DFT results

crystal; symmetry; functional; temperature coefficient of resistivity at room temperature [% per K]; volume resistivity at 77 K [μΩ·cm]; 8 nm wire resistivity at room temperature along the best of three axes [μΩ·cm]; current-weighted electron mean free path at room temperature [nm]; Drude relaxation time at room temperature [fs]; electronic thermal conductivity κ_e at room temperature estimated using the Wiedemann-Franz law [W m⁻¹ K⁻¹]
Ge2 Ru2 Sr1; I4/mmm; DFT (r2SCAN); 0.36; 4.4; 48; 11; 22; 26
WMo; Fd-3m; DFT (r2SCAN); 0.38; 0.72; 18; 15; 14; 120
Sb2 Sc3 Te1; P6_3/mmc; PBEsol + SOC; 0.37; 3.9; 37; 11; 22; 27
As1 Hg1 Pd5; P4/mmm; PBEsol + SOC; 0.35; 1.7; 24; 16; 22; 81
Au1 Si3 Sr1; I4mm; DFT (r2SCAN); 0.38; 3.1; 28; 8.3; 8.0; 32
P3 Sn1; R-3m; DFT (r2SCAN); 0.38; 3.8; 38; 12; 13; 27
La1 Rh1 Si1; P2_13; DFT (r2SCAN); 0.36; 14; 120; 5.7; 13; 10
Mg1 N1 Y3; Pm-3m; DFT (r2SCAN); 0.35; 29; 200; 3.4; 11; 5.1
In1 Lu1 Pt1; P-62m; DFT (r2SCAN); 0.34; 7.3; 25; 5.2; 8.0; 21
Ni1 Si1 Th1; I4_1md; DFT (r2SCAN); 0.36; 14; 87; 2.3; 6.7; 9.3
LaRh2Ga2; P4/nmm; DFT (r2SCAN); 0.34; 16; 68; 2.7; 4.8; 10
La1 Mg1 Pt4; F-43m; PBEsol + SOC; 0.34; 10; 69; 3.5; 7.4; 15